First-principles data

HSE06 on r²SCAN geometries predicts that an H atom (neighbours In at 1.92 Å (which has 5 O), In at 1.98 Å (5 O); nearest O at 2.56 and 2.62 Å) at an O vacancy holding one H (charge +1; as H on metal; the missing O was bonded to 3 In and 1 Ga; nearest metals In at 2.2 Å, Ga at 2.3 Å, In at 2.3 Å, In at 2.7 Å and Ga at 3.6 Å) in amorphous InGaZnO4 (remark: such values missed their lab check, which had only other elements; a learned potential made the glass) has a C_Q(²H) of 0.054 MHz and an EFG tensor asymmetry of 0.23.